First-principles data

| Crystal | Symmetry | Functional | States at the Fermi level per eV per atom of its element (V 3d) | States at the Fermi level per eV per atom of its element (Pt 5d) |
|---|---|---|---|---|
| MgVPt$_2$ | P4/mmm, #123 | DFT-r2SCAN | 0.95 | 0.21 |